First-principles data

Mo2SSe2Te (P3m1), on the lattice of Hf2SSe2Te / HSE06 / density of states within about 0.2 eV of the Fermi level 0.527 states/eV per atom / spin polarisation near the Fermi level 95.26 % / largest spin moment on one atom 2.097 μB